DFT results

Ru monomer on Cu(100) with a quarter of the first-layer atoms replaced by Mn by transition-state theory on PBEsol (remark: not checked against measurements; functionals disagree on its spin; the added element's arrangement is assumed) → k_hop per path along the easiest direction (T = 25 °C) 2.5e-07 s⁻¹, k_hop per path along the easiest direction (T = 100 °C) 0.0018 s⁻¹, k_hop per path along the easiest direction (T = 250 °C) 43 s⁻¹, k_hop per path along the easiest direction (T = 400 °C) 12000 s⁻¹
isolated Mn adatom on clean Ta-terminated θ-TaN(0001) by transition-state theory on RPBE with rev-vdW-DF2's prefactor (remark: the same calculation in r2SCAN+rVV10 missed its lab check on barriers; only a scale, as the barrier is under 3 kT) → k_hop per path along the easiest direction (T = 25 °C) 6.8e+10 s⁻¹, k_hop per path along the easiest direction (T = 100 °C) 1e+11 s⁻¹, k_hop per path along the easiest direction (T = 250 °C) 1.7e+11 s⁻¹, k_hop per path along the easiest direction (T = 400 °C) 2.3e+11 s⁻¹
a single Mo adatom on two layers of pseudomorphic Ag on Ru(0001) by transition-state theory on RPBE (remark: not checked against measurements; a lower route may have been missed; a lower site may have been missed; the adatom is metastable, as it's lower once it enters or rearranges the surface; the added element's arrangement is assumed; the prefactor is assumed, and may be tenfold off) → k_hop per path along the easiest direction (T = 25 °C) 2.2e+08 s⁻¹, k_hop per path along the easiest direction (T = 100 °C) 2.2e+09 s⁻¹, k_hop per path along the easiest direction (T = 250 °C) 3.2e+10 s⁻¹, k_hop per path along the easiest direction (T = 400 °C) 1.5e+11 s⁻¹
a single Co adatom on Mo(110) under 3% of biaxial tension by transition-state theory on r2SCAN+rVV10 (remark: not checked against measurements; functionals disagree on its spin) → k_hop per path along the easiest direction (T = 25 °C) 260000 s⁻¹, k_hop per path along the easiest direction (T = 100 °C) 6.7e+06 s⁻¹, k_hop per path along the easiest direction (T = 250 °C) 2.7e+08 s⁻¹, k_hop per path along the easiest direction (T = 400 °C) 2.1e+09 s⁻¹
a single Ru adatom on Rh(111) under 1.5% of biaxial compression by transition-state theory on PBEsol (remark: not checked against measurements) → k_hop per path along the easiest direction (T = 25 °C) 2e+09 s⁻¹, k_hop per path along the easiest direction (T = 100 °C) 8.3e+09 s⁻¹, k_hop per path along the easiest direction (T = 250 °C) 4.2e+10 s⁻¹, k_hop per path along the easiest direction (T = 400 °C) 1e+11 s⁻¹
a single Cu adatom on Co(0001) with Mn in a quarter of its top layer by transition-state theory on RPBE (remark: not checked against measurements; the added element's arrangement is assumed) → k_hop per path along the easiest direction (T = 25 °C) 3.8e+06 s⁻¹, k_hop per path along the easiest direction (T = 100 °C) 5.3e+07 s⁻¹, k_hop per path along the easiest direction (T = 250 °C) 1.1e+09 s⁻¹, k_hop per path along the easiest direction (T = 400 °C) 5.6e+09 s⁻¹
single Al adatom on Al(111) with 25% of the surface-layer atoms replaced by Ge by transition-state theory on r2SCAN+rVV10 (remark: not checked against measurements; the added element's arrangement is assumed) → k_hop per path along the easiest direction (T = 25 °C) 1.1e+11 s⁻¹
single Ir adatom on Ir(111) with 25% of the surface-layer atoms replaced by Ag by transition-state theory on RPBE with r2SCAN+rVV10's prefactor (remark: not checked against measurements; the added element's arrangement is assumed) → k_hop per path along the easiest direction (T = 25 °C) 1.1e-16 s⁻¹, k_hop per path along the easiest direction (T = 100 °C) 5.8e-11 s⁻¹, k_hop per path along the easiest direction (T = 250 °C) 0.00019 s⁻¹, k_hop per path along the easiest direction (T = 400 °C) 0.78 s⁻¹
isolated Cu atom adsorbed on W(110) covered by two pseudomorphic Pd overlayers by transition-state theory on r2SCAN+rVV10 (remark: not checked against measurements; the added element's arrangement is assumed) → k_hop per path along the easiest direction (T = 25 °C) 14000 s⁻¹, k_hop per path along the easiest direction (T = 100 °C) 670000 s⁻¹, k_hop per path along the easiest direction (T = 250 °C) 5.7e+07 s⁻¹, k_hop per path along the easiest direction (T = 400 °C) 6.7e+08 s⁻¹
isolated N adatom on single-layer MoS2 by transition-state theory on PBEsol with r2SCAN+rVV10's prefactor (remark: the same calculation in r2SCAN+rVV10 missed its lab check on barriers; the adatom is metastable, as it's lower once it enters or rearranges the surface) → k_hop per path along the easiest direction (T = 25 °C) 0.073 s⁻¹, k_hop per path along the easiest direction (T = 100 °C) 41 s⁻¹, k_hop per path along the easiest direction (T = 250 °C) 58000 s⁻¹, k_hop per path along the easiest direction (T = 400 °C) 3.2e+06 s⁻¹
individual germanium atom adsorbed on Si(111) whose outermost atoms are each terminated by one hydrogen atom by transition-state theory on HSE06//r2SCAN+rVV10 (remark: the same calculation in r2SCAN+rVV10 missed its lab check on barriers; it has partly or wholly broken a bond of the surface; the prefactor is assumed, and may be tenfold off) → k_hop per path along the easiest direction (T = 25 °C) 3.6e-07 s⁻¹, k_hop per path along the easiest direction (T = 100 °C) 0.0033 s⁻¹, k_hop per path along the easiest direction (T = 250 °C) 120 s⁻¹, k_hop per path along the easiest direction (T = 400 °C) 42000 s⁻¹